Computed values

We ran DFT-r2SCAN on Si substituting for Co at the coincidence interface of Si-terminated CoSi2(111) with N-terminated WC-type TaN(0001) (antisite coverage of 1 per 0.86 nm², lattice matching 7:12 (surface cells), θ = 10.9°, ε(TaN) = -2.2%, -2.2%) (remark: not checked against measurements; an idealized interface, with no sites tried inside the TaN; a lower structure may exist; the clean interface may be only metastable; the conductor would break within itself first; the fracture surfaces are metastable) and found that its free-surface segregation energy from a substitutional site in bulk CoSi2 (negative if bound) (antisite atom on the TaN fracture surface) is -2.41 eV.